Calculated properties

Ti5Sn4 (space group P63/mcm) was studied in r²SCAN, where its volume per atom equals 19.0 Å³ per atom.
RbTlCdCl₆ (space group No. 149) was studied in r2SCAN+rVV10 shifted to the HSE06 gap, where its long-wavelength limit of the optical refractive index n_∞ equals 1.76, its electronic dielectric constant equals 3.08, its refractive index at a wavelength of 589 nm equals 1.80, its long-wavelength birefringence equals 0.015, its birefringence value (Δn) at λ = 589 nm equals 0.019 and its constringence equals 23.
Within r²SCAN, La₂RhPd₂ (space group No. 38) is found to have an electronic DOS at the Fermi energy of 0.51 per eV per atom.
Ca3ThPu2N6 (space group C2/m) was studied in r²SCAN, where its volume per atom equals 15.7 Å³ per atom.
Within r2SCAN+rVV10, K₃NdAc₂Te₆ (space group No. 12) is found to have a conduction-band density-of-states effective mass of 1.1 mₑ, a N_c at 300 K of 3e+19 per cm³, a spacing of the two lowest CBs of 0.24 eV, a hole mass of 0.81 mₑ, a hole DOS mass m_dh of 1.2 mₑ and a valence-band effective DOS at 300 K of 3.4e+19 per cm³.
Cs₃Pb₂(CO₃)₃I (space group No. 12) was studied in r²SCAN, where its shortest C–O distance equals 1.27 Å, its shortest Pb–O distance equals 2.31 Å, its shortest Cs–O distance equals 2.99 Å and its shortest Pb–I distance equals 3.61 Å.
Ba₁₁Ta₆S₂₆ (space group No. 1) was studied in r2SCAN+rVV10, where its conduction-band density-of-states effective mass equals 0.59 mₑ, its N_c at 300 K equals 1.1e+19 per cm³, its spacing of the two lowest CBs equals 0.45 eV, its hole mass equals 1.4 mₑ, its hole DOS mass m_dh equals 1.8 mₑ and its valence-band effective DOS at 300 K equals 6e+19 per cm³.
Within r²SCAN, SrCaPd₂Zn (space group No. 44) is found to have a volume-specific absorption cross-section σ_abs/V of a small sphere in H₂O (400–700 nm) of 30 μm²/μm³ and a volume-specific absorption cross-section σ_abs/V of a small sphere in H₂O (700–1350 nm) of 7.6 μm²/μm³.